Simulation summary

K4ZnP2 (R-3m), neutral missing zinc atom, 28-atom host supercell, chemical potentials taken from the elemental phases / MACE-MPA-0 (machine-learned potential) / E_f 2.49 eV
Y2ScAlO6 (P-6m2), neutral hydrogen in an interstitial position, 30-atom host supercell, chemical potentials taken from the elemental phases / MACE-MPA-0 (machine-learned potential) / E_f 1.15 eV
YAP (YAlO3), neutral missing oxygen atom (4-fold site), 40-atom host supercell, chemical potentials taken from the elemental phases / GGA-PBE / E_f 6.43 eV
altaite (PbTe), neutral lead-on-tellurium antisite defect, in the tellurium-rich limit, using a cell of 32 atoms / SevenNet-0 (machine-learned potential) / E_f 2.19 eV
ZrTi3Te4P2, neutral Ti vacancy (site 3 of 3) in a sheet, 20-atom cell, from the pure elements / GGA-PBE (remark: doubtful: it includes the strain energy of another functional's geometry) / E_f 3.45 eV
Cu2Al3 (Immm), neutral Al vacancy (next to 7 Al and 5 Cu), 35-atom cell, Al-rich / PET-OMAD-S (machine-learned potential) / E_f 0.45 eV
InGa5P6 (P1), neutral missing gallium atom (site 4 of 5), 24-atom host supercell, chemical potentials taken from the elemental phases / GGA-PBE / E_f 4.00 eV
YCu4Al8 (Immm), neutral Cu vacancy, 26-atom cell, from the pure elements / SCAN (remark: doubtful: it includes the strain energy of another functional's geometry) / E_f 1.20 eV
ordered Mg2Hf0.5Ti0.5O4 (P2221), neutral missing magnesium atom (site 2 of 3), 28-atom host supercell, chemical potentials taken from the elemental phases / GGA-PBEsol (remark: doubtful: the cell isn't fully relaxed) / E_f 8.78 eV
MoPt (P-6m2), neutral molybdenum-on-platinum antisite defect, (0001) biaxial strain ε = -1%, 36-atom cell, Pt-rich limit / PET-OMAD-S (machine-learned potential) / E_f 0.47 eV
CdHgZn6S8 (P3m1), neutral S vacancy (site 4 of 8), 48-atom cell, from the pure elements / PBE+D4 (remark: doubtful: it includes the strain energy of another functional's geometry) / E_f 3.89 eV
ordered SrZr0.5Ti0.5O3 (I4/m), neutral zirconium-on-strontium antisite defect, 40-atom host supercell, chemical potentials taken from the elemental phases / r²SCAN / E_f 2.58 eV
BiSb5Te9 (P1), neutral missing tellurium atom (site 4 of 9), 30-atom host supercell, chemical potentials taken from the elemental phases / revPBE+D3(BJ) (remark: doubtful: it includes the strain energy of another functional's geometry) / E_f 1.98 eV
ordered Ge1.5Si1.5N4 (P-6), neutral silicon-on-germanium antisite defect, 28-atom host supercell, chemical potentials taken from the elemental phases / rVV10 (remark: doubtful: it includes the strain energy of another functional's geometry) / E_f -2.65 eV
rock-salt CaTe, neutral copper in an interstitial position, in the tellurium-rich limit, using a cell of 32 atoms / WC (remark: doubtful: it includes the strain energy of another functional's geometry) / E_f 1.46 eV
GdInN2 (R-3m), neutral missing indium atom, 28-atom host supercell, chemical potentials taken from the elemental phases / GGA-PBE / E_f 4.02 eV
ordered HfS1.5Se0.5 (P3m1), neutral missing selenium atom, 24-atom host supercell, chemical potentials taken from the elemental phases / PET-OMat-S+D3(BJ) (machine-learned potential) / E_f 3.39 eV
CdSnO3 (C2/m), neutral Sn vacancy, 30-atom cell, from the pure elements / SevenNet-l3i5+D3(BJ) (machine-learned potential) / E_f 10.04 eV
ordered W0.5Mo0.5SSe (P-6m2), neutral selenium-on-molybdenum antisite defect, 24-atom host supercell, chemical potentials taken from the elemental phases / MACE-MPA-0 (machine-learned potential) (remark: doubtful: it includes the strain energy of another functional's geometry) / E_f 4.76 eV
Sr2HfSnO6 (C2/m), neutral missing strontium atom, 30-atom host supercell, chemical potentials taken from the elemental phases / MACE-MPA-0 (machine-learned potential) / E_f 7.88 eV
ordered W0.5Mo0.5S2 (P-6m2), neutral molybdenum interstitial, -3% biaxial (0001) strain, 24-atom supercell, elemental reference states / GGA-PBE (remark: doubtful: it includes the strain energy of another functional's geometry) / E_f 3.37 eV
3R-MoS2 (R3m), neutral Mo-on-S antisite (site 2 of 2), under -1% of biaxial strain in the (0001) plane, 36-atom cell, Mo-rich / rev-vdW-DF2 / E_f 3.17 eV
CdI2-type PtSe2, neutral missing platinum atom, (0001) biaxial strain ε = -2%, 27-atom cell, Se-rich limit / PBE+D3(BJ) / E_f 1.07 eV
Co2NiSi6 (P-3m1), neutral hydrogen in an interstitial position, 36-atom host supercell, chemical potentials taken from the elemental phases / RPBE (remark: doubtful: it includes the strain energy of another functional's geometry) / E_f 1.02 eV